Simulation summary

Calculations on the O2 adsorbate on Ir(111) with an existing adlayer of 1.2 C5H4Me per nm² (slab cell with a surface area of 1.61 nm²) with rev-vdW-DF2 (remark: this method missed its lab check on clean surfaces) yield an adsorption energy ΔE_ads (exothermic negative) of -1.73 eV.

With r2SCAN+rVV10, we obtain for the reaction Cl* + H* → HCl(g) (recombinative desorption) at the two atoms of one dimer (Si-Cl and C-H) on 2×1-reconstructed Si(001), otherwise H-terminated (in-plane supercell area 2.36 nm²) (remark: not checked against measurements) a reaction energy to the separated products of 3.21 eV, an energy of reaction to the adsorbed products (desorption not included) of 2.82 eV and a desorption energy of the volatile product of 0.40 eV.

Calculations on the gas-phase dissociative electron attachment e⁻ + PtMe2 → PtMe + CH3⁻ with r2SCAN-D4//ωB97X-D3(BJ) (remark: not checked against measurements; includes a large, rough spin-orbit shift) yield a reaction threshold energy from thermochemistry at 0 K of 2.94 eV.

Calculations on the reaction Ru(EtCp)2 → C14H17Ru* + H* (by C-H scission; Ru(EtCp)2 = bis(ethylcyclopentadienyl)ruthenium) at a full inhibitor layer of butylphosphonic acid (bound by BuPO3H2 → PC4H10O3* + ½ H2; 5.9 per nm²), less one molecule per cell, on Mo(110) (clean surface) (in-plane cell area 1.54 nm²) with rev-vdW-DF2//r2SCAN+rVV10 (remark: not checked against measurements; a structure isn't fully relaxed; from a constrained structure, not a true saddle; the reference layer relaxed to a lower form) yield an energy of the transition state with respect to the separated reactants of 4.04 eV, a barrier height measured from the adsorbed state of 4.60 eV and an E_TS(inhibited) − E_TS(uninhibited), each at its best site of 6.73 eV.

Calculations on a shorted capacitor of tetragonal (P4mm) KNbO3 (001) between TiC(001) electrodes (16 cation planes thick, ending in NbO2 below and KO above, rock-salt TiC strained to fit the film, abrupt single-domain model, polarized away from the top interface) with RPBE on r2SCAN+rVV10 geometries (remark: the same calculation in HSE06 missed its lab check; the electrode is strained by up to 8.1%; sensitive to the k-mesh; carriers spilled into the film in r2SCAN+rVV10, so barriers and fields reflect a pinned band edge, not the interface) yield a conduction-band offset from the electrode Fermi level (P away from the interface) of 0.12 eV, an electron Schottky barrier height with polarization pointing toward the interface of -0.47 eV, a p-type SBH (polarization away from the interface) of 1.51 eV and a φ_Bp at the interface where P points from the film into the electrode of 2.10 eV.

Calculations on Si–Si scission by aqueous HF/H3O⁺ in Si(SiH3)F2-SiH3 (Si cluster model) (1 M pre-complexed etchant, +3 explicit H2O, associative route) with ωB97M-V/C-PCM//B3LYP-D4 (remark: this method missed its lab check) yield a Gibbs free energy barrier at 25 °C (largest rise from the reactants or any preceding minimum) of 141.4 kJ mol⁻¹ and a log10(k_Eyring/s⁻¹) per bond at 25 °C with 1 mol/L pre-associated etchant of -12.0.

With PBEsol, we obtain for one adsorbed O atom on an Pt(111) substrate (remark: not checked against measurements) an E_b of the adatom relative to the free atom (negative = bound) of -4.710 eV.

Calculations on the reactant-side complex (gas-phase ligand exchange, NbBr5 + Al(CH3)3 → Nb(CH3)Br4 + Al(CH3)2Br) (in the singlet electronic state) with ωB97M-V//ωB97X-D3(BJ) (remark: not checked against measurements) yield a H_rel (298 K, separated reactants as zero) of -29.0 kJ mol⁻¹.

Calculations on the initial uptake of TaCl5 after the inhibitor aniline (100 Pa; a full layer wherever it stays) on bare Mo(110) as against amorphous SiO2 with 4.1 × 10¹⁴ OH/cm² (p_precursor = 10 Pa) with transition-state theory on rev-vdW-DF2//r2SCAN+rVV10 (no better than guessing on published processes) (remark: this method missed its lab check on sticking probabilities; first steps on ideal surfaces, not a film's selectivity; one patch of a glass that a learned potential made; the slab has a lower form; this approach missed its lab check on selectivity) yield a log10 of the uptake rate ratio of Mo(110) to SiO2 at 250 °C of -7.8, a log10 of the uptake rate ratio of Mo(110) to SiO2 at 400 °C of -6.6 and a log10 of the uptake rate ratio of Mo(110) to SiO2 at 550 °C of -5.8.

Calculations on substitutional Ir on the Rh site at the maximum of the generalized stacking fault energy (GSFE) curve for 1/6[11-2] slip on the (111) plane in metallic rhodium (space group Fm-3m, No. 225) with r2SCAN (remark: not checked against measurements) yield a segregation energy at the site closest to the fault plane (negative = bound) of 0.052 eV, a ΔE_seg (most favorable site near the fault, negative = segregation favored) of -0.009 eV and a Δγ per 1% of sites (dilute random solution estimate) of 1.9 mJ/m².

Calculations on tetrakis(dimethylamido)hafnium adsorbed on a full inhibitor layer of iodoethane (bound by EtI → C2H4* + I* + ½ H2; 2.5 per nm²), less one molecule per cell, on Ru(0001) (clean surface) (at a gas pressure of 10 Pa, in a 1.57 nm² simulation cell) with transition-state theory on optB88-vdW//r2SCAN+rVV10 (remark: not checked against measurements; the inhibitors move aside, over an unknown barrier; with estimated vibrations) yield a log10 θ_mol,eq (fractional, non-reactive) at 250 °C of -10.8.

Calculations on an In atom (neighbours O at 2.08, 2.13, 2.14, 2.18 and 2.20 Å; H at 2.09 Å; nearest metal Ga at 2.91 Å; 2.09 Å from the defect) at an O vacancy holding two H (charge +1; as H2; the missing O was bonded to 2 In, 1 Ga and 1 Zn; nearest metals Zn at 2.3 Å, In at 2.3 Å, In at 2.5 Å, Ga at 2.5 Å and In at 3.3 Å) in amorphous In-Ga-Zn-O (In:Ga:Zn = 1:2:1) with LAK on r2SCAN geometries (remark: a learned potential made the glass; this form is never the stable one in HSE06) yield a s-channel spin population in the atom's projector augmented-wave sphere of 0.013 electrons, a n_p↑ − n_p↓ within the atomic PAW sphere of 0.025 electrons and a d contribution to the atomic spin moment inside the PAW sphere of 0.011 electrons.

Calculations on an O atom (bonded to 3 In; 3.83 Å from the defect) at interstitial H (charge -1; as a hydroxyl; nearest metals In at 2.5 Å, In at 2.7 Å, Zn at 2.7 Å, In at 2.8 Å and Ga at 3.0 Å) in amorphous In-Ga-Zn-O (In:Ga:Zn = 2:1:1) with HSE06 on r2SCAN geometries (remark: such values missed their lab check; a learned potential made the glass; metals trap two of the electrons, and in HSE06 such forms are almost never as stable as charge +1; includes a lasting rearrangement of the glass) yield a ¹⁷O quadrupolar coupling constant C_Q of 5.19 MHz.

Calculations on an isolated pair of neutral W and Hg atoms (lowest electronic state found, relative to the separate atoms) with scalar-relativistic Hartree-Fock (remark: not checked against measurements) yield an interatomic potential at 1 Å of 331.1 eV and an interatomic potential at 1.1 Å of 210.0 eV.

With LAK, we obtain for C at O's lattice site in an m-HfO2(010) stack between TiN(001) electrodes, excess O 3.7 nm⁻² (distance to the outermost electrode plane 2.2 Å, interface 1, neighbours: 2 Hf, 1 Ti, sheet density 9.4×10¹³ cm⁻²) (remark: one site in one model) a Bader electron transfer from the defect to the electrode of -0.50 and a carbon Bader charge of -1.87 e.

With r2SCAN-D4//ωB97X-D3(BJ), we obtain for the dissociative (e,2e) ionization of gas-phase VO(OH) to OH⁺ and neutral VO (remark: not checked against measurements) a reaction threshold energy from thermochemistry at 0 K of 17.25 eV.

With ωB97M-V//ωB97X-D3(BJ), we obtain for the gas-phase abstraction pathway from TiI4 + CH3 to TiI3 + CH3I (remark: this method missed its lab check on transition metals' reaction enthalpies) an enthalpy change of the reaction at 298 K of -42.2 kJ mol⁻¹, a ΔG_rxn (100 °C, 1 bar) of -53.7 kJ mol⁻¹, a ΔG_rxn (200 °C, 1 bar) of -57.0 kJ mol⁻¹, a ΔG_rxn (300 °C, 1 bar) of -60.2 kJ mol⁻¹ and a ΔG_rxn (400 °C, 1 bar) of -63.2 kJ mol⁻¹.

Calculations on the gas-phase oxidative addition Ir(acac)(cod) + H2O → IrH(acac)(cod)(OH) (acac: acetylacetonate, cod: 1,5-cyclooctadiene) with PBE0-D3(BJ)//ωB97X-D3(BJ) (remark: the same calculation in ωB97M-V missed its lab check on activation energies) yield a H(TS) − H(separated reactants) at 298 K on the singlet (S = 0) surface of 135.8 kJ mol⁻¹.

With r2SCAN+rVV10, we obtain for the reaction SiH2Cl2(g) → SiH2Cl* + Cl* (dissociative adsorption) at two bonded surface atoms (bare Ge and bare Ge) on hydrogen-passivated germanium (110) surface outside the reaction site (in-plane supercell area 1.36 nm²) (remark: this method missed its lab check on barriers) a ΔE‡ (from the adsorbed state) of 0.41 eV, an E_TS − E(separated reactants) of 0.05 eV, an E_a,rev of 1.63 eV and an E_a,overall (largest energy increase from any state to a later one) of 0.41 eV.

With LC-ωPBE-D3(BJ)/SMD//B3LYP-D4, we obtain for aqueous-phase silicon–nitrogen bond hydrolysis assisted by H2SO4 in silicon nitride modeled as the SiF3-N(SiH3)2 cluster (associative alternative to the most favorable pathway found, 1 M etchant as a preformed complex, 3 added explicit waters) (remark: this method missed its lab check; ωB97M-V's Si-N barriers are far below those from measured etch rates) a Gibbs free energy barrier at 25 °C (largest rise from the reactants or any preceding minimum) of 47.3 kJ mol⁻¹.

With transition-state theory on optB88-vdW//r2SCAN+rVV10, we obtain for RuO4 adsorbed on a full inhibitor layer of pivalic acid (bound by tBuCOOH + OH* → C5H9O2* + H2O; 0.7 per nm²) on methylated a-SiO2 slab modeling SiOCH, bearing 2.8 Si-CH3 groups and 1.4 OH groups per nm² (at a gas pressure of 10 Pa, in a 1.45 nm² simulation cell) (remark: not checked against measurements; one patch of a glass that a learned potential made; the slab may have a lower form; with estimated vibrations) a log10 θ_mol,eq (fractional, non-reactive) at 250 °C of -5.4.

With HSE06 on r2SCAN geometries, we obtain for an O atom (bonded to 3 In; 3.95 Å from the defect) at an O vacancy holding two H (charge 0; as two H on metals; the missing O was bonded to 4 In; nearest metals In at 1.9 Å, In at 2.2 Å, In at 2.4 Å, In at 2.4 Å and Ga at 3.4 Å) in amorphous In-Ga-Zn-O (In:Ga:Zn = 3:1:2) (remark: such values missed their lab check; a learned potential made the glass) a ¹⁷O quadrupolar coupling constant C_Q of 5.65 MHz.

With rev-vdW-DF2//r2SCAN+rVV10, we obtain for an inhibitor layer of (dimethylamino)trimethylsilane (bound by SiMe3(NMe2) → SiC5H14N* + ½ H2) on adsorbate-free (010) face of NiSi (Miller indices referred to the Pnma cell with b shortest) (in-plane cell area 1.13 nm²) (remark: r2SCAN+rVV10 missed its lab check on layers' densities and losses; another form might fill its gaps; the full layer is bonded otherwise than a lone molecule; the slab has a lower form) a differential adsorption reaction energy per molecule, 0 → 0.9 molecules/nm² (negative = exothermic) of -1.48 eV and a differential adsorption reaction energy per molecule, 0.9 → 1.8 molecules/nm² (negative = exothermic) of -0.22 eV.

With r2SCAN, we obtain for Y2Rh3Sn5 (space group Cmc21, No. 36) (r2SCAN-relaxed structure, a < c < b) an areal ballistic conductance for transport normal to the (001) plane of 0.220 ×10¹⁵ S/m², an areal ballistic conductance for transport normal to the (100) plane of 0.522 ×10¹⁵ S/m², an areal ballistic conductance for transport normal to the (010) plane of 0.131 ×10¹⁵ S/m², an areal ballistic conductance for transport normal to the (110) plane of 0.515 ×10¹⁵ S/m², an areal ballistic conductance for transport normal to the (101) plane of 0.472 ×10¹⁵ S/m² and an areal ballistic conductance for transport normal to the (011) plane of 0.217 ×10¹⁵ S/m².